DFT results

Task: estimate the r²SCAN+rVV10 result for C4H6Cl10Si4 (P-1) (under 8 GPa).
Answer: mean electron effective mass 0.96 m_e

Q: What does r²SCAN+rVV10 give for C8H18N4O6 (P21/c) (at 0.5 GPa)?
A: The computed smallest direct gap is 4.048 eV.